First-principles data

compound  symmetry  theory  result
tetragonal yttrium cobalt arsenide Y<sub>2</sub>Co<sub>5</sub>As<sub>2</sub>  P4/mmm  DFT-PBEsol  bulk modulus B<sub>0</sub> 138 GPa
monoclinic calcium bismuth niobium oxide Ca<sub>2</sub>BiNbO<sub>6</sub>  C2/m  DFT-r2SCAN  heat of formation -2.7 eV per atom
Ga2Al2PAs3  P3m1  MACE-MPA-0 (machine-learned potential)  volume 23 Å3/atom
tetragonal In<sub>2</sub>BAl<sub>2</sub>P<sub>5</sub>  I-4m2  MACE-MPA-0 (machine-learned potential)  isotropic shear modulus μ (Hill approximation) 32.83 GPa; polycrystalline Young's modulus (Hill) 87.19 GPa; C<sub>11</sub> 138.1 GPa; C<sub>12</sub> 35.35 GPa; C<sub>13</sub> 73.74 GPa; C<sub>33</sub> 122.2 GPa